formula  case  functional  remark  net Si GPC at 400 °C [atoms/nm²]  net Ti GPC at 400 °C [atoms/nm²]
thermal ALD of TiSi2 on Si/Ti-terminated C54-TiSi2(131) (axes a < b < c) from Ti(N(CH3)2)2Cl2, then Si3H8  doses: 10 Pa for 2 s then 100 Pa for 10 s, with 5 s purges  a mean-field microkinetic model on optB88-vdW//rev-vdW-DF2 (worse than guessing on published processes)  this model missed its lab check; growth from the precursor alone may be false; the model has no sink for the precursor's carbon, so any that stays limits growth; saturation is unsure, as dense layers rebuild the surface; no growth of TiSi2, with solid C favoured; that may be false, as this functional puts deposition too far uphill; not yet steady  0.22  0.11